First-principles data

Formula & Symmetry & Case & Method & Remark & log10 of the Co tracer diffusion coefficient (or its upper bound) at 1200 K with 2% Co vacancies, from MD with a universal interatomic potential [cm²/s] \\
\hline
ScCo3B2 & P6/mmm & element: Co, temperature: 1200, vacancies: 2 & PET-OMat, by classical dynamics & an upper limit & -8.05 \\